First-principles data

Mg-doped InAlP2 (P-4m2, 1.4×10²¹ cm⁻³, 12.5% of In sites substituted), periodically doped ordered alloy, neutral impurities, r2SCAN cell parameters from before doping; r²SCAN (remark: not checked against measurements); average relative lattice constant change expected on relaxing the supercell: -0.114 %; relative change in lattice parameter c on relaxing the cell: 0.507 %; relative linear expansion perpendicular to c expected on cell optimization: -0.424 %; relative change in lattice parameter per unit dopant concentration: -0.84 Å³; theoretical bandgap variation arising from impurity-induced lattice strain alone: -0.038 eV
2H-phase MoTe2 (P63/mmc) with 4.17% Ta-for-Mo substitution (dopant concentration 5.4×10²⁰ cm⁻³), bulk layered phase, periodic dopants (q = 0), cell fixed to the undoped r2SCAN+rVV10 lattice; r2SCAN+rVV10 (remark: not checked against measurements; rough, as the carriers share unlike valleys); average relative lattice constant change expected on relaxing the supercell: -0.006 %; relative change in lattice parameter c on relaxing the cell: -0.563 %; relative linear expansion perpendicular to c expected on cell optimization: 0.273 %; relative change in lattice parameter per unit dopant concentration: -0.11 Å³; theoretical bandgap variation arising from impurity-induced lattice strain alone: -0.037 eV
GaN (P63mc) with Y on 6.25% of the Ga sites (2.7×10²¹ cm⁻³), periodic array of neutral dopants, at the undoped r2SCAN lattice; r²SCAN (remark: not checked against measurements); average relative lattice constant change expected on relaxing the supercell: 1.083 %; relative change in lattice parameter c on relaxing the cell: 1.067 %; relative linear expansion perpendicular to c expected on cell optimization: 1.091 %; relative change in lattice parameter per unit dopant concentration: 3.94 Å³; theoretical bandgap variation arising from impurity-induced lattice strain alone: -0.217 eV
InGaZnO4 (R3m) with W on 4% of the In sites (4.9×10²⁰ cm⁻³), crystal with Ga and Zn in separate layers, periodic array of neutral dopants, at the undoped r2SCAN lattice, site symmetry 3m; r²SCAN (remark: not checked against measurements); average relative lattice constant change expected on relaxing the supercell: 0.028 %; relative change in lattice parameter c on relaxing the cell: 0.009 %; relative linear expansion perpendicular to c expected on cell optimization: 0.038 %; relative change in lattice parameter per unit dopant concentration: 0.58 Å³; theoretical bandgap variation arising from impurity-induced lattice strain alone: -0.003 eV
ZnSe:Na (F-43m, N_Na = 3.4×10²⁰ cm⁻³, 1.56% of Zn sites), periodic arrangement of neutral dopant atoms, cell size and shape as in the undoped r2SCAN bulk; r²SCAN (remark: not checked against measurements); average relative lattice constant change expected on relaxing the supercell: 0.143 %; relative change in lattice parameter per unit dopant concentration: 4.16 Å³; theoretical bandgap variation arising from impurity-induced lattice strain alone: -0.018 eV
F-43m phase of BAs with C-for-B substitution at 6.25% of the B positions (doping level 2.3×10²¹ cm⁻³), periodic arrangement of neutral dopant atoms, cell size and shape as in the undoped r2SCAN bulk; r²SCAN (remark: not checked against measurements); average relative lattice constant change expected on relaxing the supercell: -0.210 %; relative change in lattice parameter per unit dopant concentration: -0.92 Å³; theoretical bandgap variation arising from impurity-induced lattice strain alone: -0.007 eV
cubic SrTiO3 (Pm-3m) with F on 1.23% of the O sites (6.2×10²⁰ cm⁻³), periodic array of neutral dopants, at the undoped r2SCAN lattice; r²SCAN (remark: not checked against measurements; forms that distort the whole host were lower); average relative lattice constant change expected on relaxing the supercell: 0.058 %; relative change in lattice parameter per unit dopant concentration: 0.93 Å³; theoretical bandgap variation arising from impurity-induced lattice strain alone: -0.004 eV